Calculated properties

We ran HSE06 hybrid DFT on the (11-20) surface of Mg4RhPd2Au (R-3m) (6.7 Å film) (remark: doubtful) and found that its density of states within about 0.2 eV of the Fermi energy is 0.336 states/eV per atom.
When a (010)-oriented PtNiCu3 surface (Imm2, orthorhombic) (slab thickness = 5.3 Å) is calculated with HSE06 hybrid DFT, the density of states within about 0.2 eV of the Fermi energy is 0.314 states/eV per atom, the spin polarization near E_F is -4.83 % and the maximum site-projected spin moment is 1.010 Bohr magnetons.
We ran HSEsol on a (100)-oriented Au3Sn4 surface (C2/m, monoclinic) (slab thickness = 11.3 Å) and found that its density of states within about 0.2 eV of the Fermi energy is 0.332 states/eV per atom.
We ran DFT-LDA on a (11-20)-oriented Sc2SbS surface (R3m, rhombohedral) (slab thickness = 3.7 Å) and found that its density of states within about 0.2 eV of the Fermi energy is 0.678 states/eV per atom.
When the (100) surface of HfCu2Si2 (I4/mmm) (7.4 Å film) is calculated with DFT (PBEsol), the density of states within about 0.2 eV of the Fermi energy is 0.517 states/eV per atom.
When a (100)-oriented CoAu2Zn5 surface (I4/mmm, tetragonal) (slab thickness = 9.8 Å) is calculated with DFT-LDA, the density of states within about 0.2 eV of the Fermi energy is 0.363 states/eV per atom.
We ran DFT (PBEsol) on a (100)-oriented VRuAg2 surface (P4/nmm, tetragonal) (slab thickness = 8.8 Å) and found that its density of states within about 0.2 eV of the Fermi energy is 0.495 states/eV per atom.
When a (001)-oriented Zr2O surface (P42/mnm, tetragonal) (slab thickness = 8.1 Å) is calculated with vdW-DF3-opt2, the density of states within about 0.2 eV of the Fermi energy is 0.904 states/eV per atom.
We ran HSE06 hybrid DFT on a (101)-oriented VMo4Si3 surface (I4/mcm, tetragonal) (slab thickness = 10.7 Å) and found that its density of states within about 0.2 eV of the Fermi energy is 0.547 states/eV per atom.
We ran HSE06 hybrid DFT on the (100) surface of Ti5WGe2Si2 (Cmmm) (3.5 Å film) and found that its density of states within about 0.2 eV of the Fermi energy is 0.709 states/eV per atom.
We ran r2SCAN+D3(BJ) on a sheet of HfNb2Se6 (C2/m) (2 layers) and found that its density of states within about 0.2 eV of the Fermi energy is 0.551 states/eV per atom.
When a (110)-oriented Y4ScSe4 surface (I4/m, tetragonal) (slab thickness = 12.3 Å) is calculated with HSE06 hybrid DFT, the density of states within about 0.2 eV of the Fermi energy is 0.766 states/eV per atom.
When Hf2Nb2CN2 (Imm2, orthorhombic) is calculated with r2SCAN+SOC, the density of states within about 0.2 eV of the Fermi energy is 0.354 states/eV per atom.
When a (010)-oriented NiCu5 surface (Amm2, orthorhombic) (slab thickness = 6.3 Å) is calculated with r2SCAN+rVV10, the density of states within about 0.2 eV of the Fermi energy is 0.416 states/eV per atom.
We ran optPBE-vdW on iron diboride (FeB2) (P63/mmc, hexagonal) and found that its density of states within about 0.2 eV of the Fermi energy is 0.463 states/eV per atom.
When a (101) surface slab of Sc5Pd4Al (approx. thickness: 10 Å, orientation: {510} (parent cubic basis), substitution: Au for outermost Pd) is calculated with r2SCAN-L, the density of states within about 0.2 eV of the Fermi energy is 0.750 states/eV per atom.
We ran DFT-LDA on a (100)-oriented RhCu3 surface (I4/mmm, tetragonal) (slab thickness = 7.3 Å) and found that its density of states within about 0.2 eV of the Fermi energy is 0.862 states/eV per atom.
When a (100)-oriented Ta2WMn surface (Pmma, orthorhombic) (slab thickness = 8.9 Å) is calculated with DFT-LDA, the density of states within about 0.2 eV of the Fermi energy is 0.882 states/eV per atom.
We ran HSE03 on a (100)-oriented Hf2TaNbGe2 surface (Immm, orthorhombic) (slab thickness = 7.6 Å) and found that its density of states within about 0.2 eV of the Fermi energy is 0.899 states/eV per atom.
When a (11-20)-oriented HfTiN surface (P3m1, trigonal) (slab thickness = 12.4 Å) is calculated with r2SCAN+SOC, the density of states within about 0.2 eV of the Fermi energy is 0.668 states/eV per atom.
We ran DFT (PBEsol) on a (100)-oriented NiSi2P3 surface (Imm2, orthorhombic) (slab thickness = 3.5 Å) (remark: doubtful) and found that its density of states within about 0.2 eV of the Fermi energy is 0.459 states/eV per atom.
When a (10-10)-oriented Mg3La3Ir2Au surface (P-62m, hexagonal) (slab thickness = 6.5 Å) is calculated with r2SCAN+SOC, the density of states within about 0.2 eV of the Fermi energy is 0.639 states/eV per atom.
When a (110)-oriented CoNiCuAl3 surface (P4mm, tetragonal) (slab thickness = 4.1 Å) is calculated with SOGGA, the density of states within about 0.2 eV of the Fermi energy is 0.760 states/eV per atom, the spin polarization near E_F is -26.56 % and the maximum site-projected spin moment is 0.495 Bohr magnetons.
We ran DFT (PBEsol) on a (100)-oriented Zr2AlSi2 surface (Immm, orthorhombic) (slab thickness = 5.8 Å) and found that its density of states within about 0.2 eV of the Fermi energy is 0.812 states/eV per atom.
When a (010)-oriented Zr2Ti2C3 surface (C2/m, monoclinic) (slab thickness = 4.8 Å) is calculated with HSE06 hybrid DFT, the density of states within about 0.2 eV of the Fermi energy is 0.384 states/eV per atom.
We ran TM on a (10-10)-oriented NiAuSn6 surface (R-3, rhombohedral) (slab thickness = 5.5 Å) (remark: doubtful) and found that its density of states within about 0.2 eV of the Fermi energy is 0.519 states/eV per atom.
When NbVMo3 (Cmcm) is calculated with r2SCAN+D3(BJ)-ATM, the density of states within about 0.2 eV of the Fermi energy is 0.530 states/eV per atom.
We ran r2SCAN meta-GGA on a (11-20)-oriented Nb3PdS6 surface (R-3, rhombohedral) (slab thickness = 5.8 Å) and found that its density of states within about 0.2 eV of the Fermi energy is 0.358 states/eV per atom.
We ran DFT (PBEsol) on MgHfNiZn (F-43m, cubic) and found that its density of states within about 0.2 eV of the Fermi energy is 0.541 states/eV per atom, its Fermi-surface average of v_F is 3.975 10⁵ m/s, its G_Hill is 54.00 GPa, its isotropic Young's modulus in the Voigt–Reuss–Hill (VRH) scheme is 140.4 GPa, its elastic constant C11 is 160.5 GPa and its elastic constant C12 is 94.98 GPa.
When a (11-20) surface slab of Ba2MgAu6Al (about 10 Å thick, orientation given in the ordered crystal's axes, with silver in place of the outermost gold) is calculated with DFT (PBEsol), the density of states within about 0.2 eV of the Fermi energy is 0.466 states/eV per atom.
We ran MVS on a (101)-oriented Sc3Au2Cu surface (P4/mmm, tetragonal) (slab thickness = 12.6 Å) and found that its density of states within about 0.2 eV of the Fermi energy is 0.600 states/eV per atom.
We ran r2SCAN meta-GGA on a (110)-oriented CmO2 surface (Fm-3m, cubic) (slab thickness = 9.5 Å) (remark: doubtful) and found that its density of states within about 0.2 eV of the Fermi energy is 0.587 states/eV per atom and its spin polarization near E_F is 100 %.